HfO2 (space group Pca21), F on O's site next to Y on Hf's site, charge -1, spin 1/2, on the O site with 3 Hf at a mean 2.10 Å, about C1 symmetry, nucleus: F with 2 Hf at 2.16 to 2.20 Å and 1 Y at 2.36 Å, part of the defect, 2.16 Å from the atom with the most spin by r2SCAN on HSE06 geometries (remark: this charge is never the stable one; the electron may be partly the host's own) => ∫(ρ↑ − ρ↓) dV over the atom's Voronoi cell 0.007 electrons